Simulation summary

Q: What does DFT (r2SCAN) give for Ta3V3C in #227?
A: The G-modulus is 100 GPa and the elastic modulus is 262 GPa.

Task: estimate the DFT (r2SCAN) result for Hf4IrPt3Sn4 in #215.
Answer: G-modulus 60 GPa and elastic modulus 160 GPa

Task: estimate the r2SCAN+rVV10 result for TaGeSb in #129.
Answer: G-modulus 93 GPa and elastic modulus 229 GPa

Task: estimate the DFT (r2SCAN) result for CaIrAl in #62.
Answer: G-modulus 33 GPa and elastic modulus 90 GPa

Q: What does r2SCAN+U give for CuBe4O5 in #131?
A: The G-modulus is 101 GPa and the elastic modulus is 261 GPa.

Task: estimate the r2SCAN+U result for Bi3Ni2Sb3O14 in C2.
Answer: G-modulus 66.4 GPa and elastic modulus 170 GPa

Task: estimate the r2SCAN+rVV10 result for Cu2ZnGeTe3S in #8.
Answer: G-modulus 28 GPa and elastic modulus 74 GPa

Task: estimate the DFT (r2SCAN) result for Mn3Fe4Co8Ge in #221.
Answer: G-modulus 121 GPa and elastic modulus 304 GPa